Computed values

1. rhombohedral MoV₆ [#148], ε_biax = -1.5% in the (0001) plane: r²SCAN+rVV10 electronic density of states near the Fermi level (within about 0.2 eV) 1.383 states/eV per atom, E_strain 3.534 meV atom⁻¹, mean biaxial stress (tension positive) -2.308 GPa
2. rhombohedral AlRbC₂O₆ [#148]: DFT-r2SCAN (remark: doubtful) reciprocal of the direction-averaged inverse hole effective mass 4.152 mₑ